Computed values

- interstitial C at the metastable form of the coincidence interface of C54 TiSi2(001) with N-terminated wurtzite AlN(000-1), one solute atom per 0.79 nm², matched at 4:9 surface cells, rotated by 0.1°, AlN strained by 2.5% and 1.9%, with a the shortest axis and c the longest: r²SCAN (remark: not checked against measurements; an idealized interface, with no sites tried inside the AlN; the clean interface may be only metastable) segregation energy of the most favorable segregation site, with respect to an interstitial site in bulk TiSi2 (negative for binding) -2.05 eV
- interstitial F at the (131) twin grain boundary in C54-phase TiSi2, one solute atom per 0.73 nm², with a the shortest axis and c the longest: r²SCAN (remark: not checked against measurements) segregation energy of the most favorable segregation site, with respect to an interstitial site in bulk TiSi2 (negative for binding) -1.00 eV
- interstitial H at the metastable form of the coincidence interface of C54 TiSi2(001) with N-terminated TiN(111), one solute atom per 1.38 nm², matched at 7:19 surface cells, rotated by 4.2°, TiN strained by -3.1% and -3.6%, with a the shortest axis and c the longest: r²SCAN (remark: not checked against measurements; an idealized interface, with no sites tried inside the TiN; the clean interface may be only metastable) segregation energy of the most favorable segregation site, with respect to an interstitial site in bulk TiSi2 (negative for binding) -0.71 eV